Calculated properties

compound; case; functional; shortest As-O distance (center to ligand) [Å]; longest As-O distance (center to ligand) [Å]; O-As-O angle [degrees]
gaseous AsO(OH); name: hydroxooxoarsenic; ωB97X-D3(BJ); 1.608; 1.763; 105